DFT results

formula	symmetry	case	functional	remark	result
Co3Ni6Pt2Rh5	Fmm2, No. 42	-	r2SCAN	-	electronic density of states near the Fermi level (within about 0.4 eV) 1.014 states/eV per atom; spin polarisation in the vicinity of the Fermi level -50.10 %; maximum local spin moment 2.187 μ_B; energy of mixing ΔE_mix (reference states: PtCo4Ni3 and PtRh4Ni3, both in space group Pmm2) -3.537 meV atom⁻¹
InS4Tl5	C2/m, No. 12	two-dimensional (2D) nanosheet, 2 monolayers	HSE06	-	E_vac − E_VBM 4.9 eV
Hf2N5NbZr2	Imm2, No. 44	(0 1 0) face, 4.5 Å thick film	PBEsol	-	surface energy σ 1.6 J m⁻²
TiFe4In	F-43m	neutral Ti-on-In antisite, 24-atom cell, from the pure elements	PET-OMat-S (machine-learned potential)	-	defect formation energy -0.9 eV
CuIrNi6	P4/mmm, No. 123	-	PBEsol	-	electronic density of states near the Fermi level (within about 0.4 eV) 1.515 states/eV per atom; spin polarisation in the vicinity of the Fermi level -18.84 %; maximum local spin moment 0.425 μ_B
N2ScZr	P4/mmm, No. 123	-	HSE06	-	computed VBM–CBM gap 0.0 eV
Ge2La2NSc2	I4/mmm, No. 139	neutral La_{Sc}, 35-site supercell, all Δμ = 0 relative to the elemental phases	BLYP	doubtful: it includes the strain energy of another functional's geometry	defect formation energy 2.2 eV
Co2W	Fd-3m, No. 227	-	r2SCAN	-	total magnetic moment per atom 1.3 μB/atom
BaCuSi	P4/nmm, No. 129	-	PBEsol	-	single-crystal elastic constant C33 16.25 GPa; single-crystal elastic constant C44 7.11 GPa; Hill-averaged Poisson ratio 0.227; polycrystalline longitudinal elastic wave velocity v_l 2.871 km s⁻¹; aggregate shear-wave velocity V_S 1.706 km s⁻¹; θ_D from the mean sound velocity 187.7 K
Pt3Sn4	C2/m	(001) surface, 5.4 Å film	PBEsol	-	surface energy σ 0.9 J m⁻²
B2Ba2NiO6	C2/m, No. 12	-	PBEsol	-	total magnetic moment per atom 0.2 μB/atom
Mg2RhBiO6	R3	neutral Bi-on-Mg antisite (site 2 of 2), 40-atom cell	HSE06	doubtful: a missing or small moment may come from starting with too little spin, or none	computed maximum gap around the Fermi energy 1.786 eV; computed energy separation between the highest filled and lowest empty states 0.000 eV
ZrNbTe4	C2/m	neutral Zr vacancy, 36-atom cell, from the pure elements	r2SCAN+D3(BJ)	-	defect formation energy 4.0 eV
Sr4Ca3Au2	C2/m	-	r2SCAN	-	formation enthalpy -0.4 eV atom⁻¹
BiSbSnTe4	P2/m, No. 10	two-dimensional (2D) nanosheet, 2 monolayers	HSE06	-	computed direct band gap 0.824 eV
Fe3MnNi2	P4mm, No. 99	(1 1 0) face, 8.0 Å thick film	BEEF-vdW	-	work function φ 4.8 eV
ordered In0.5Ga1.5NSb	R3m, No. 160	(11-20) face, 3.8 Å thick film	PET-MAD-S 1.6 (machine-learned potential)	-	surface energy σ 0.1 J m⁻²
Ge4S2SeTe	R3m	(11-20) surface, 5.9 Å film	r2SCAN+SOC	doubtful: it includes the strain energy of another functional's geometry	surface energy σ 0.3 J m⁻²
Ga2Se2Te	I41md	Au substituting for Ga, 1 in 16	HSE06	-	lattice constant a 7.376 angstrom; lattice parameter c 10.93 angstrom; mean dopant–neighbour distance over the 4 closest atoms 2.608 angstrom; relative change in mean atomic volume 0.719 %
BRu	P63/mmc, No. 194	(10-10) face, 9.8 Å thick film	r2SCAN	-	surface energy σ 2.2 J m⁻²
MoNZr	P4/nmm, No. 129	(1 1 0) face, 9.0 Å thick film	HSE06	-	computed VBM–CBM gap 0.0 eV
AsBO5Pb	P31, No. 144	neutral V_{O} (site 2 of 5), calculated in a cell of 24 atoms	r2SCAN	-	largest displacement magnitude among host-lattice atoms 0.428 angstrom
ordered In0.75Ga0.25Se0.5S0.5	Cm, No. 8	-	LDA	doubtful: it includes the strain energy of another functional's geometry	formation enthalpy -0.5 eV atom⁻¹
Cu2SnCl6	R3	sheet, 2 layers	TASK	doubtful	electron affinity χ 4.3 eV
FeRhTaZn	F-43m, No. 216	(1 1 0) face, 10.6 Å thick film	rMS-RPBEl	doubtful: it includes the strain energy of another functional's geometry	surface energy σ 2.3 J m⁻²
At2Cl2Cs2Sn	I4/mmm, No. 139	(1 0 0) face, 11.1 Å thick film	r2SCAN	-	surface energy σ 0.1 J m⁻²
CoO3Pd	R-3, No. 148	neutral O_{i}, 40-site supercell, all Δμ = 0 relative to the elemental phases	LDA	doubtful: it includes the strain energy of another functional's geometry	defect formation energy 1.6 eV
Nb2ReSe8W	Pmm2, No. 25	Ta_{Re}, substituted fraction x = 1/4	r2SCAN	-	electronic density of states near the Fermi level (within about 0.4 eV) 0.305 states/eV per atom; spin polarisation in the vicinity of the Fermi level -27.92 %; maximum local spin moment 0.497 μ_B
Ba3Cu3Si2	R-3m	neutral Si vacancy, 32-atom cell	vdW-DF-cx	-	electronic density of states near the Fermi level (within about 0.4 eV) 0.499 states/eV per atom
Al5As2P2Sb	Imm2	-	PBEsol	-	V/N 23 Å³/atom
C2Cr3Nb2	C2/m, No. 12	-	OFR2	-	formation enthalpy -0.2 eV atom⁻¹
HfMoN2	P-6m2, No. 187	-	EV93	-	electronic density of states near the Fermi level (within about 0.4 eV) 0.421 states/eV per atom